We ran PBEsol+DMFT on NiWP (P-62m) (uniaxially strained by -1.2% along [0001]) and found that its largest lasting magnetic moment of any d shell in the paramagnetic regime is 0.037 μ_B, its largest instantaneous d-shell magnetic moment is 0.989 μ_B and its mass enhancement m*/m is 1.081.